First-principles data

| Compound | Space group | Case | Theory | Result |
|---|---|---|---|---|
| β-cristobalite silica | I-42d | +3% uniaxial strain along [100] | DFT (PBEsol) | E_strain 2.035 meV per atom; applied uniaxial stress (σ > 0 for tension) 1.793 GPa |
| ZnNiLa2 | Amm2 | -1.5% biaxial strain in the (001) plane | PET-OMat-S (machine-learned potential) | E_strain 2.045 meV per atom; half-trace of the in-plane stress tensor (compression negative) -0.855 GPa |
| AgCs3Te | P63/m | -1.5% uniaxial strain along [0001] | SevenNet-0 (machine-learned potential) | E_strain 0.901 meV per atom; applied uniaxial stress (σ > 0 for tension) -0.384 GPa |
| 2H-SiC | P63mc | +2.4% uniaxial strain along [1-100] | SevenNet-l3i5 (machine-learned potential) | E_strain 6.087 meV per atom; applied uniaxial stress (σ > 0 for tension) 7.811 GPa |
| NaCl-type indium monotelluride | - | -2.4% biaxial strain in the (111) plane | MACE-MPA-0 (machine-learned potential) | E_strain 5.618 meV per atom; half-trace of the in-plane stress tensor (compression negative) -1.236 GPa |
| zinc blende magnesium telluride | - | +0.8% biaxial strain in the (001) plane | MACE-MPA-0+D3(BJ) (machine-learned potential) | E_strain 0.415 meV per atom; half-trace of the in-plane stress tensor (compression negative) 0.246 GPa |
| Al4AuPt5Ca2 | Cmmm | -0.75% uniaxial strain along [001] | WC | E_strain 0.681 meV per atom; applied uniaxial stress (σ > 0 for tension) -1.740 GPa |
| ordered InP0.2Sb0.8 | R3m | -3% biaxial strain in the (0001) plane | HISS | E_strain 21.20 meV per atom; half-trace of the in-plane stress tensor (compression negative) -3.638 GPa |
| Ti3Sr4O10 | I4/mmm | +0.5% biaxial strain in the (001) plane | PET-OMAD-S (machine-learned potential) | E_strain 0.589 meV per atom; half-trace of the in-plane stress tensor (compression negative) 1.513 GPa |
| paraelectric barium aluminate | - | +0.75% uniaxial strain along [1-100] | PET-MAD-S 1.6+D3(BJ) (machine-learned potential) | E_strain 0.287 meV per atom; applied uniaxial stress (σ > 0 for tension) 0.835 GPa |
| CuAgF6 | R-3 | -1.2% biaxial strain in the (11-20) plane | SevenNet-0 (machine-learned potential) | E_strain 0.689 meV per atom; half-trace of the in-plane stress tensor (compression negative) -0.601 GPa |
| FeRuTiGe | F-43m | +1.5% uniaxial strain along [001] | r2SCAN meta-GGA | E_strain 2.920 meV per atom; applied uniaxial stress (σ > 0 for tension) 4.787 GPa |
| Pb3S2Se | C2/c | -2.4% biaxial strain in the (001) plane, other dimensions held | DFT (PBEsol) | E_strain 12.46 meV per atom; half-trace of the in-plane stress tensor (compression negative) -3.196 GPa |
| CsK2TlCl4 | P2/m | +2.4% biaxial strain in the (001) plane | OFR2 | E_strain 2.020 meV per atom; half-trace of the in-plane stress tensor (compression negative) 0.459 GPa |
| CaGeO3 perovskite | Pnma | -2.25% biaxial strain in the (100) plane | DFT (PBEsol) | E_strain 12.53 meV per atom; half-trace of the in-plane stress tensor (compression negative) -8.822 GPa |
| CuLa2LiO2S2 | P-4m2 | +0.8% biaxial strain in the (100) plane | r2SCAN meta-GGA | E_strain 1.097 meV per atom; half-trace of the in-plane stress tensor (compression negative) 1.270 GPa |